DFT results

formula, symmetry, case, theory, result
SiSn, P2/m, "neutral Si-on-Sn antisite (next to 4 Sn), 24-atom cell", HSE, "near-Fermi-level density of states (DOS, window half-width ≈ 0.4 eV) 0.066 states/eV per atom"
L10 AuCu, #123, "(101) surface, 19.9 Å slab", GGA-PBEsol, E_surf 1.2 J/m2